DFT (r2SCAN) run on Mo3ReS8 (#44) finished: density of states within about 0.4 eV of the Fermi energy = 0.229 states/eV per atom
DFT (LDA) run on Cd2ZnO3 (#12) finished: density of states within about 0.4 eV of the Fermi energy = 0.171 states/eV per atom
DFT-PBE run on SbB7N8 (#38) (remark: doubtful) finished: density of states within about 0.4 eV of the Fermi energy = 0.163 states/eV per atom
DFT (r2SCAN) run on Ni4Bi3Sb (#164), P-3m1 atomic arrangement with 50% mixed pairs finished: density of states within about 0.4 eV of the Fermi energy = 0.572 states/eV per atom
DFT-PBEsol run on Co3NiSi8 (#221), [001] axis strained uniaxially by +1.6% finished: density of states within about 0.4 eV of the Fermi energy = 0.305 states/eV per atom
AM05 run on NaO (disodium peroxide) (#221) finished: density of states within about 0.4 eV of the Fermi energy = 1.141 states/eV per atom, energy relative to the P-62m phase = 461.2 meV/atom
r²SCAN+rVV10 run on NiPS4 (#12) finished: density of states within about 0.4 eV of the Fermi energy = 0.255 states/eV per atom, spin polarization near E_F = 85.98 %, highest spin magnetic moment among all atomic sites = 0.798 μB
rSCAN run on GaVC2 (#156) finished: density of states within about 0.4 eV of the Fermi energy = 0.306 states/eV per atom
DFT-PBE run on Ti4NiCu3Al4 (#6), +1.5% biaxial strain parallel to (001), zero out-of-plane strain finished: density of states within about 0.4 eV of the Fermi energy = 0.841 states/eV per atom, spin polarization near E_F = 3.44 %, highest spin magnetic moment among all atomic sites = 0.845 μB, strain energy E_s = 5.721 meV/atom, half-trace of the in-plane stress tensor (compression negative) = 4.243 GPa
PBE+D3(BJ) run on AlBAs2 (Amm2) finished: density of states within about 0.4 eV of the Fermi energy = 0.114 states/eV per atom
DFT-PBE run on Hf3TaSi8 (#21), with the lattice vectors of Ti3TaSi8 finished: density of states within about 0.4 eV of the Fermi energy = 0.212 states/eV per atom
DFT-PBE run on Ta2NbWO8 (#12), +2.4% equibiaxial strain in (001) finished: density of states within about 0.4 eV of the Fermi energy = 0.503 states/eV per atom, strain energy E_s = 11.01 meV/atom, half-trace of the in-plane stress tensor (compression negative) = 6.243 GPa